[DFT-r2SCAN] P≡O3 in place of •Si≡O3 near the {0001} 4H-SiC–SiO2 interface, depth 4.6 Å in a-SiO2 from interface 1, on Si-face 4H-SiC (0001) (remark: one site in one model; not checked against measurements): passivation reaction energy (negative if exothermic) exchanging atoms with black P and Si (Fermi level at mid-gap of 4H-SiC) = 0.87 eV
[DFT-r2SCAN] a Si dangling bond (backed by two Si and one O) with P in place of the Si near the interface of HfO2 on Si(001), 0.6 Å into the Si from interface 2, the lower (001) face of Si against HfO2 (remark: one site in one model; not checked against measurements): passivation reaction energy (negative if exothermic) exchanging atoms with black P and Si (Fermi level at mid-gap of Si) = -0.38 eV